Simulation summary

DFT-r2SCAN predicts that SrNi4PtSb3 (Amm2, No. 38) has a density ρ of 8.81 g/cm^3, an energy relative to the most stable decomposition products of 61 meV per atom, a cohesive energy of 4.16 eV/atom and a total DOS at the Fermi energy of 0.47 per eV per atom. DFT-HSE06 predicts that Rb2PbF6 (P-3m1, No. 164) has a calculated band gap of 5.7 eV. AFQMC on cohesion (against r2SCAN) predicts that SbO(AsO4) (C2/c, No. 15) has an AFQMC correction to E_coh of 0.00 eV/atom. HSEsol gives LiBaInSb2 (I-4m2, No. 119) a magnetic moment of 0.0 μB per atom. DFT-PBE gives Rb2SiS3 (C2/m, No. 12) a magnetic moment of 0.0 μB per atom. DFT-PBE predicts that ReC (Pmma) has a calculated band gap of 0.0 eV. DFT-HSE06 predicts that GeO2 (P41212, No. 92) has a calculated band gap of 5.4 eV. As measured, GeO2 (rutile, P42/mnm) has a band gap of 4.6 eV. DFT-r2SCAN predicts that LaRuCdH6 (F-43m) has a density ρ of 6.30 g/cm^3, a cohesive energy of 3.14 eV/atom and a total DOS at the Fermi energy of 0.42 per eV per atom. DFT-r2SCAN gives Th2RuRhGe2 (Imm2, No. 44) a ΔEf of -0.8 eV/atom. DFT-HSE06 gives KTe (P63/mmc, No. 194) a calculated band gap of 1.5 eV. DFT-HSE06 predicts that Sr3CaO4 (R-3m) has a calculated band gap of 4.8 eV. DFT-r2SCAN predicts that Hf2Al3C4 (P63/mmc, No. 194) has a magnetic moment of 0.0 μB per atom.